Computed values

* tetragonal SrC2 [I4/mmm], La substituting for Sr, 1 in 8: WC (remark: doubtful: it includes the strain energy of another functional's geometry) substitution energy -0.28 eV
* cubic AuMn [Pm3̄m, cubic], chromium-on-manganese substitution (CrMn), site fraction 1/16: MACE-MPA-0 (machine-learned potential) (remark: not the ground state) substitution energy 0.48 eV
* diamond-cubic germanium, substitutional boron (BGe), site fraction 1/54: DFT (PBE) (remark: doubtful) substitution energy 1.05 eV
* HfGeO4 [Cmmm], In substituting for Ge, 1 in 4: DFT (PBE) substitution energy 1.39 eV
* tetragonal V₂Zr [I4₁/amd, tetragonal], hafnium-on-zirconium substitution (Hf_{Zr}), (001)-oriented, in-plane biaxial strain of -1.2%, 1 of 8 sites doped: BLYP (remark: doubtful: it includes the strain energy of another functional's geometry) substitution energy -0.09 eV
* trigonal SnSi₅C₆ [P3m1, trigonal], nitrogen-on-carbon substitution (NC) (site 1 of 6), site fraction 1/18: PET-MAD-S 1.6 (machine-learned potential) substitution energy -1.09 eV
* tetragonal ordered Si₁.₅Ge₀.₅C [I4̄m2, tetragonal], phosphorus-on-germanium substitution (PGe), site fraction 1/5: DFT (PBEsol) substitution energy -0.66 eV
* CuAu-ordered InGaP2 [P-4m2], Si substituting for P, 1 in 16: DFT-LDA (remark: doubtful: it includes the strain energy of another functional's geometry) substitution energy 1.61 eV
* trigonal MoWP₂Cl₂ [P3m1, trigonal], oxygen-on-chlorine substitution (OCl) (next to 3 Mo), site fraction 1/8: PBE+D3(BJ) substitution energy -1.39 eV
* triclinic MoSSe [P1̄, triclinic], tin-on-molybdenum substitution (SnMo) (site 1 of 2), site fraction 1/8: SevenNet-0+D3(BJ) (machine-learned potential) substitution energy 2.93 eV
* trigonal Sn₃S₂Se₄ [P3m1, trigonal], niobium-on-tin substitution (NbSn) (site 2 of 3), site fraction 1/12: DFT-LDA (remark: doubtful: it includes the strain energy of another functional's geometry) substitution energy -1.39 eV
* monoclinic InCuF₄ [C2/m, monoclinic], tin-on-indium substitution (SnIn), site fraction 1/5: MACE-MPA-0 (machine-learned potential) substitution energy 0.06 eV
* rock salt lanthanum phosphide [Fm3̄m, cubic], calcium-on-lanthanum substitution (CaLa), site fraction 1/16: DFT (PBEsol) substitution energy 1.55 eV
* Ti2GeSi3 [C2221], As substituting for Ge, 1 in 4: DFT (PBEsol) substitution energy -0.29 eV
* monoclinic silicon diselenide (SiSe₂) [C2/c, monoclinic], chlorine-on-selenium substitution (ClSe), site fraction 1/24: PET-OMat-S (machine-learned potential) (remark: doubtful: it includes the strain energy of another functional's geometry) substitution energy 0.23 eV
* trigonal NbTa₂C₃ [P3̄m1, trigonal], titanium-on-niobium substitution (TiNb), site fraction 1/4: DFT (PBEsol) substitution energy -0.84 eV